Computed values

1. rhombohedral ordered Ga$_{0.5}$Al$_{0.5}$Sb (R3m, no. 160): r2SCAN+rVV10 crystal density 4.90 g/cm3, decomposition energy ΔE$_d$ (compound minus competing phases) 3 meV per atom, cohesive energy (E$_{coh}$) 3.31 eV/atom
2. (01$\bar{2}$) triclinic CuAl$_2$Si$_2$As$_5$ surface (P1, no. 1): DFT (r2SCAN) surface energy γ 0.8 J/m2